{"formula": "cubic Y2O3", "sg": "Ia-3", "case": "Fe on Y's site, charge -2, spin 3/2, on the Y site with 6 O at a mean 2.28 Å, about C1 symmetry", "xc": "HSE06", "total spin population on the Fe atoms [electrons]": 3.23, "total spin population on the O atoms [electrons]": -0.02, "total spin population on the Y atoms [electrons]": -0.20}
{"formula": "HfSiO4", "sg": "I41/amd", "case": "Fe on Hf's site, charge -2, spin 2, about D2d symmetry", "xc": "r2SCAN on HSE06 geometries", "total spin population on the Fe atoms [electrons]": 3.73, "total spin population on the Hf atoms [electrons]": 0.01, "total spin population on the O atoms [electrons]": 0.25, "total spin population on the Si atoms [electrons]": 0.01}